Task: estimate the transition-state theory on rev-vdW-DF2//r2SCAN+rVV10 result for the reaction [C7H5O2]* + HfCl4 → Cl* + [C7H5O2]HfCl3* at a full inhibitor layer of benzoic acid (bound by PhCOOH + OH* → C7H5O2* + H2O; 5.0 per nm²), less one molecule per cell, on amorphous HfO2 with 6.7 OH/nm² (lateral cell area 1.19 nm², under 10 Pa of gas) (remark: not checked against measurements; an unconfirmed saddle; one patch of a glass that a learned potential made; with estimated vibrations).
Answer: base-10 logarithm of the unimolecular rate constant from the adsorbed state in s⁻¹ at 250 °C 6.2

Q: What does r2SCAN+rVV10 give for the reaction [C6H5O3P]H* + Ru(EtCp)2 → [C6H5O3P]Ru(EtCp)* + EtCpH (Ru(EtCp)2 = bis(ethylcyclopentadienyl)ruthenium) at a full inhibitor layer of phenylphosphonic acid (bound by PhPO3H2 + OH* → PC6H6O3* + H2O; 3.4 per nm²), less one molecule per cell, on amorphous SiO2 with 4.1 OH/nm² (A = 1.45 nm² per cell) (remark: an unconfirmed saddle; one patch of a glass that a learned potential made; the slab has a lower form)?
A: The reacting H–C bond distance at the saddle point is 1.44 Å, the reacting Ru–O bond distance at the saddle point is 2.18 Å, the reacting O–H bond distance at the saddle point is 1.19 Å, the transition-state Ru···C separation, minimum of 5 reacting pairs is 2.14 Å and the maximum reacting Ru-C separation at the transition state among 5 is 3.09 Å.